DFT results

Compound & Space group & Functional & Result & expt. \\
\hline
Sc2AsSe & R-3m & DFT-r2SCAN & density 4.93 g/cm³; energy above competing phases 6 meV/atom; cohesive energy 5.12 eV/atom; states at Fermi level 0.42 per eV per atom & - \\
cubic Laves phase LaAl2 & Fd-3m & DFT-r2SCAN & density 4.76 g/cm³; energy above competing phases -36 meV/atom; cohesive energy 4.25 eV/atom; states at Fermi level 0.62 per eV per atom & density 4.74 g/cm³ (X-ray density) \\
monoclinic InAlTe$_{3}$ & Cc, No. 9 & DFT-r2SCAN & density 4.97 g/cm³; energy above competing phases 3 meV/atom; cohesive energy 3.07 eV/atom & - \\
cubic Y$_{2}$PdAg & Fm$\bar{3}$m, No. 225 & DFT-r2SCAN & density 7.22 g/cm³; energy above competing phases 31 meV/atom; cohesive energy 4.40 eV/atom; states at Fermi level 0.70 per eV per atom & - \\
hexagonal Zr$_{2}$Ti$_{2}$GaC$_{3}$ & P6$_{3}$/mmc, No. 194 & DFT-r2SCAN & density 5.88 g/cm³; energy above competing phases 42 meV/atom; cohesive energy 6.70 eV/atom; states at Fermi level 0.20 per eV per atom & - \\
C40 TaGe$_{2}$ & - & DFT (LDA) & density 11.68 g/cm³; energy above competing phases -73 meV/atom; states at Fermi level 0.42 per eV per atom & density 11.28 g/cm³ (CrSi2 type, pycnometric) \\
triclinic Bi$_{3}$V$_{16}$O$_{32}$ & P1, No. 1 & r²SCAN+U & density 5.57 g/cm³; energy above competing phases 13 meV/atom & - \\
rhombohedral As$_{8}$Se$_{3}$ & R$\bar{3}$m, No. 166 & r²SCAN+D4 & density 5.53 g/cm³; energy above competing phases 25 meV/atom; states at Fermi level 0.09 per eV per atom & - \\
monoclinic Ag$_{2}$InTe$_{3}$ & C2/m, No. 12 & r²SCAN+rVV10 & density 6.09 g/cm³; energy above competing phases 72 meV/atom; cohesive energy 2.91 eV/atom; states at Fermi level 0.22 per eV per atom & - \\
rhombohedral Al$_{4}$C$_{3}$ & - & r²SCAN+rVV10 & density 2.99 g/cm³; energy above competing phases -225 meV/atom; cohesive energy 5.67 eV/atom & density 2.99 g/cm³ (specific gravity) \\
orthorhombic PbIn$_{2}$S$_{4}$ & Pnma, No. 62 & DFT-r2SCAN & density 5.93 g/cm³; energy above competing phases -4 meV/atom; cohesive energy 3.52 eV/atom & PbIn2S4 (monoclinic): density 5.23 g/cm³ (calculated from X-ray cell) \\
monoclinic Ba$_{2}$V$_{3}$O$_{9}$ & Cc, No. 9 & r²SCAN+U & density 4.72 g/cm³; energy above competing phases -6 meV/atom & - \\
Ag24ReP23S24 & P1 & r²SCANh & density 4.74 g/cm³; energy above competing phases 98 meV/atom & - \\
monoclinic Bi$_{24}$IrTe$_{23}$Se$_{24}$ & Cm, No. 8 & r²SCAN+rVV10 & density 7.28 g/cm³; energy above competing phases 93 meV/atom; cohesive energy 2.90 eV/atom; states at Fermi level 0.15 per eV per atom & - \\
Y3RuCu2 & P-3m1 & DFT-r2SCAN & density 6.74 g/cm³; energy above competing phases 12 meV/atom; cohesive energy 4.69 eV/atom; states at Fermi level 0.66 per eV per atom & - \\
Zr2Se3S3 & Pm & r²SCAN+D4 & density 4.62 g/cm³; energy above competing phases 50 meV/atom & - \\